formula & system & theory & remark & result \\
\hline
aminated m-HfO2(001) with 3.8 bridging NH2/nm² and 3.8 bridging OH/nm² & Cl atom (bonded to B, and to Hf of the surface; accepting an H bond from N) of intact adsorbed BCl3, coverage 0.95 × 10¹⁴ cm⁻² & PBEsol ΔSCF on r²SCAN+rVV10 geometries & its lab check passed, but had no case like this; the surface is metastable, as it has a lower form & BE(Cl 2p3/2) relative to E_vac of the surface prior to adsorption (single-line experimental calibration) 203.63 eV \\
clean TiN(100) & Cl atom (bonded to Ti of the surface) of the adsorbed product of the step AlCl3 → AlCl2* + Cl*, coverage 0.86 × 10¹⁴ cm⁻² & RPBE ΔSCF on r²SCAN+rVV10 geometries & its lab check passed, but had no case like this; the product may have lower forms & binding energy of the Cl 2p3/2 photoemission line (zero at the Fermi level, calibrated using one measured line) 197.96 eV \\
clean (10-10) surface of β-Si3N4 & Cl atom (bonded to Si of the surface; one of 2 alike) of reacted AlCl3 (split into AlCl (on N) and 2 × Cl (on Si)), coverage 0.76 × 10¹⁴ cm⁻² & PBEsol ΔSCF on r²SCAN+rVV10 geometries & its lab check passed, but had no case like this; other products may be lower & BE(Cl 2p3/2) relative to E_vac of the surface prior to adsorption (single-line experimental calibration) 205.46 eV \\
adsorbate-free Pt(111) & Cl atom (bonded to 3 Pt of the surface; one of 2 alike) of the adsorbed product of the step WCl4* → WCl3* + Cl* (earlier: WCl5 dissociates at its bond to Cl), coverage 0.94 × 10¹⁴ cm⁻² & RPBE ΔSCF on r²SCAN+rVV10 geometries & its lab check passed, but had no case like this; the program warned about the relaxation's electronic state; the product may have lower forms & binding energy of the Cl 2p3/2 photoemission line (zero at the Fermi level, calibrated using one measured line) 198.40 eV \\
adsorbate-free Ge(100) with buckled Ge-Ge dimers in a p(2×2) arrangement & Cl atom (in Cl2P; bonded to P; one of 2 alike) of reacted PCl3 (split into Cl2P (on Ge) and Cl (on Ge)), coverage 0.78 × 10¹⁴ cm⁻² & PBEsol ΔSCF on r²SCAN+rVV10 geometries & its lab check passed, but had no case like this; other products may be lower; less sure, as electrons probably drifted into a level that the hole pulls down & BE(Cl 2p3/2) relative to E_vac of the surface prior to adsorption (single-line experimental calibration) 204.12 eV \\
(0001) face of ruthenium with 25% of its hcp hollows filled by oxygen in a 2×2 superstructure & Cl atom (bonded to Nb; one of 2 alike) of intact adsorbed NbCl5, coverage 0.99 × 10¹⁴ cm⁻² & r²SCAN ΔSCF on r²SCAN+rVV10 geometries & its lab check passed, but had no case like this & binding energy of the Cl 2p3/2 photoemission line (zero at the Fermi level, calibrated using one measured line) 197.54 eV \\
α-cristobalite SiO2(101) slab with single (Q3) silanols at a coverage of 4.9 nm⁻² & Cl atom (in Cl2H2NV; bonded to V; one of 2 alike) of the adsorbed product of the step O-VCl3* + NH3 → O-VCl2(NH2)* + HCl (earlier: VCl4 binds at O-H and loses Cl as HCl), coverage 0.61 × 10¹⁴ cm⁻² & PBEsol ΔSCF on r²SCAN+rVV10 geometries & its lab check passed, but had no case like this; the product may have lower forms & BE(Cl 2p3/2) relative to E_vac of the surface prior to adsorption (single-line experimental calibration) 204.89 eV \\
bare monoclinic ZrO2(-111) & Cl atom (in Cl3Ge; bonded to Ge, and to Zr of the surface; one of 2 alike) of reacted GeCl4 (split into Cl3Ge (on O and Zr) and Cl (on Zr)), coverage 0.75 per nm² & r²SCAN ΔSCF on r²SCAN+rVV10 geometries & its lab check passed, but had no case like this; other products may be lower & BE(Cl 2p3/2) relative to E_vac of the surface prior to adsorption (single-line experimental calibration) 205.37 eV \\
bare β-Ga2O3(010) & Cl atom (in Cl2HSi; bonded to Si, and to Ga of the surface) of reacted SiHCl3 (split into Cl2HSi (on Ga and O) and Cl (on Ga)), coverage 0.73 per nm² & r²SCAN ΔSCF on r²SCAN+rVV10 geometries & its lab check passed, but had no case like this; the surface is metastable, as it has a lower form; other products may be lower & BE(Cl 2p3/2) relative to E_vac of the surface prior to adsorption (single-line experimental calibration) 206.65 eV \\
adsorbate-free Ta(110) & Cl atom (bonded to Mo) of intact adsorbed MoCl5, coverage 0.81 × 10¹⁴ cm⁻² & r²SCAN ΔSCF on r²SCAN+rVV10 geometries & its lab check passed, but had no case like this; at best metastable, as a reacted form is lower; a charge-transfer final state, so the main line may lie higher & binding energy of the Cl 2p3/2 photoemission line (zero at the Fermi level, calibrated using one measured line) 197.34 eV \\
Cl-terminated Si0.5Ge0.5(100)-(2×1) (one Cl per dimer atom) & surface Cl atom (bonded to Si of the adsorbate; 3.6 Å above the adsorbate-free surface's top heavy atom) beside reacted Si2H6 (split into ClH3Si (with Cl from the slab, with no bond to the surface) and SiH3 (on Ge)), coverage 0.82 × 10¹⁴ cm⁻² & r²SCAN ΔSCF on r²SCAN+rVV10 geometries & its lab check passed, but had no case like this; one random arrangement of the alloy; other products may be lower & BE(Cl 2p3/2) relative to E_vac of the surface prior to adsorption (single-line experimental calibration) 205.23 eV \\
hydroxylated hexagonal La2O3(0001) with a surface OH concentration of 10.0 × 10¹⁴ cm⁻² & Cl atom (in ClF, which has no bond to the surface; bonded to F; accepting an H bond from O) of reacted ClF3 (split into ClF2 (on La) and F (on La)), coverage 0.83 × 10¹⁴ cm⁻² & r²SCAN ΔSCF on r²SCAN+rVV10 geometries & its lab check passed, but had no case like this; one of several forms of this termination; the surface is metastable, as it has a lower form; other products may be lower; a little less sure, as it converged slowly & BE(Cl 2p3/2) relative to E_vac of the surface prior to adsorption (single-line experimental calibration) 204.83 eV \\
a-InGaZnO4 functionalized with OH at 6.9 groups/nm² & Cl atom (in AlCl; bonded to Al; accepting an H bond from O) of the adsorbed product of the step O-H* + O-AlMeCl* → (O)2AlCl* + CH4 (earlier: AlMe2Cl monomer binds at O-H and loses Me as CH4), coverage 0.86 × 10¹⁴ cm⁻² & PBEsol ΔSCF on r²SCAN+rVV10 geometries & its lab check passed, but had no case like this; one small patch, and a learned potential made the glass; the surface is metastable, as it has a lower form; the product may have lower forms & BE(Cl 2p3/2) relative to E_vac of the surface prior to adsorption (single-line experimental calibration) 203.44 eV \\
AlN(10-10), with one F on each top Al and one H on each top N & Cl atom (bonded to Al of the surface; accepting an H bond from N) of reacted BCl3 (split into BCl2F (with F from the slab, with no bond to the surface) and Cl (on Al)), coverage 1.08 × 10¹⁴ cm⁻² & PBEsol ΔSCF on r²SCAN+rVV10 geometries & its lab check passed, but had no case like this; other products may be lower & BE(Cl 2p3/2) relative to E_vac of the surface prior to adsorption (single-line experimental calibration) 205.07 eV \\